Calculated properties

formula & space group & method & direction-averaged plasma frequency [eV] \\
\hline
trinickel silicide & P6_3/mmc & r2SCAN, from the Fermi surface & 4.35 \\
W2ReRh3 intermetallic & P2/m & r2SCAN, from the Fermi surface & 5.84 \\
Heusler Cu2HfAl & Fm-3m & r2SCAN, from the Fermi surface & 5.90 \\
Nb2OsAl3 intermetallic & P6_3/mmc & r2SCAN, from the Fermi surface & 3.44 \\
Rh2Pd5Au6Hg2Cd12 & Cmmm & r2SCAN, from the Fermi surface & 6.07 \\
tantalum tungsten nitride (TaW3N6) & Pmn2_1 & r2SCAN, from the Fermi surface & 2.13 \\
TaRh & Pmma & r2SCAN, from the Fermi surface & 5.90 \\
Ac2Al9 intermetallic & I4/mmm & r2SCAN, from the Fermi surface & 3.91 \\
hafnium cobalt silicide (HfCo2Si2) & P4/nmm & r2SCAN, from the Fermi surface & 3.70 \\
Nb2FeAl3 intermetallic & Cmcm & r2SCAN, from the Fermi surface & 2.78 \\
yttrium ruthenium silicide (YRu2Si2) & I4/mmm & r2SCAN, from the Fermi surface & 4.72 \\